Formula; Space group; Functional; Cell volume per atom [A^3/atom]
MgRhZn; Pm; GGA-PBEsol; 14.7